DFT results

formula & symmetry & functional & mean electron effective mass [m_e] \\
\hline
Cd$_3$SbBr$_3$ & Pm, monoclinic & r2SCAN & 0.19 \\
Ra2AsI & R-3m & r2SCAN+D3(BJ) & 0.45 \\